Simulation summary

At the PBEsol level, HfWSi2O8 [Imm2] (biaxial ε_∥ = +1%, (001) plane) (remark: doubtful: the gap is so narrow that the bands may be crossed or inverted) shows a computed E_gap of 0.1 eV.
According to PBEsol, ordered Sc0.75In0.25N [R-3m] (P = 5 GPa) has a (V − V_0)/V_0 of -2.288 %.
At the LDA level, CuCo [P-6m2] (biaxial ε_∥ = +1.6%, (10-10) plane) shows a N(E) within ~0.2 eV of E_F of 1.147 states/eV per atom, an average v_F of 2.961 10⁵ m/s, a spin polarisation near the Fermi level of -68.70 % and a maximum site-projected spin moment of 1.585 μB.
According to GW (G0W0 from PBE), tetragonal rutile SnO2 (shear strain of +1.2% between the [001] and [100] directions) has a computed E_gap of 2.3 eV. Measurements on SnO2 (P42/mnm) find a band gap of 3.5 eV (n-type electrode).
According to PBEsol, a two-dimensional crystal of SnZrSe4 (biaxial strain ε_∥ = -1.6%) has a work function of 5.6 eV.
According to CHGNet 0.3.0 (machine-learned potential), ordered Mg0.25Zn0.75O [Amm2] (under uniaxial strain of +2.25% in the [001] direction) has a volume per atom of 13 Å^3/atom.
According to PBE, NaSi [Fm-3m] has a ΔE_f of 0.9 eV atom⁻¹.
At the PW91 level, PtCs2C2 [P-3m1] (remark: doubtful) shows a directionally averaged hole effective mass (harmonic mean) of 0.390 mₑ.